Crystal & Space group & System & Functional & Density of states within about 0.4 eV of the Fermi level [states/eV per atom] \\
\hline
Zr6AlSn & Pm-3, cubic & substitutional zinc impurity at the aluminum site, 1 out of 4 & DFT (r2SCAN) & 1.113 \\
TaNbN2 & P-6m2, hexagonal & substitutional bismuth impurity at the tantalum site, 1 out of 9 & DFT (PBEsol) & 0.208 \\